Calculated properties

With HSE06, we obtain for Sc₄GeAsTe₂ (P2/m) an energy of formation of -1.4 eV per atom.
With PBEsol, we obtain for Sc₂Rh₄TlAl (P4/mmm) (remark: without LO-TO splitting) a top optical phonon of 327 cm⁻¹.
With PET-MAD-S 1.6 (machine-learned potential), we obtain for Zr₃TiSb₂As₂ (P6̄m2) (P3m1 order with 15% unlike pairs) (remark: doubtful: a label or description may not fit the structure that was computed) an energy relative to the P3m1 order with 20% unlike pairs of 0.992 meV/atom.
With LC-ωPBE, we obtain for Ta₂O₅ (Pmmn) (+1% uniaxial strain along [100]) a calculated band gap of 8.9 eV. Experiment gives unstrained Ta2O5 (phase not stated) a band gap of 4.0 eV.
Calculations on monoclinic Ba₂BiTaO₆ (-1.5% uniaxial strain along [010]) with PET-OMat-S+D3(BJ) (machine-learned potential) yield an energy relative to the unstrained cell of 1.642 meV/atom and a uniaxial stress, positive in tension of -2.212 GPa.
Calculations on Eu₃SnZnTe₅ (R3m) (at 0.5 GPa) with PET-OMat-S (machine-learned potential) yield a volume of 32 Å³ per atom.
With r2SCAN, we obtain for CdZn₂Se₂Te (P3m1) (on the lattice of MgZn2Se2Te) a mean electron mass of 0.11 electron masses.
Calculations on ZrRuOsAl (F4̄3m) with r2SCAN yield a density of states within about 0.2 eV of the Fermi level of 0.825 states/eV per atom, a mean Fermi velocity of 3.862 10⁵ m/s, a shear modulus (Hill average) of 90.96 GPa, a Young's modulus (Hill average) of 239.5 GPa, an elastic constant C11 of 341.2 GPa and an elastic constant C12 of 155.7 GPa.
Calculations on B₄PNSb₂ (Pmm2) with TM (remark: doubtful: it includes the strain energy of another functional's geometry) yield an energy of formation of 0.4 eV per atom.
Calculations on SnGeC4 (P3m1) with PBEsol yield an energy of formation of 1.1 eV per atom.
With SCAN+rVV10, we obtain for PbBiSe₂F (P4/nmm) (on the lattice of BaBiSe2F) a median energy of the optical transitions of 1.893 eV.
With N12, we obtain for Ba₂ZnAl (Imm2) an energy of formation of -0.1 eV per atom.
With r2SCAN+D3(BJ), we obtain for ordered AlSe₀.₅S₀.₅ (P6̄m2) a density of 2.947 g/cm³, a mean distance to the nearest neighbour of 2.373 Å, a lattice constant a of 3.647 Å, a lattice constant c of 16.14 Å and a mean distance from the Al site to its 4 nearest neighbours of 2.423 Å.
With r2SCAN, we obtain for MnCu₄In₃ (P3m1) a net moment of 0.5 μB per atom.
With HSE06, we obtain for ordered SrSe₀.₂₅Te₀.₇₅ (Cmmm) a calculated band gap of 2.5 eV.
With LAK, we obtain for KZnCl₃ (Pm3̄m) a calculated band gap of 2.7 eV.